{"formula": "tetragonal RbCrF3 perovskite", "sg": "I4/mcm, tetragonal", "case": "compare: mixture", "xc": "LDA against the same mixture", "E(compound) − E(competing-phase mixture) in DFT-LDA [meV per atom]": 149}
{"formula": "trigonal AsI3", "sg": "P-3, trigonal", "xc": "r2SCAN+D4", "mass density [g/cc]": 4.70, "experiment": "AsI3 (hexagonal, R-3): density 4.73 g/cm³ (298 K)"}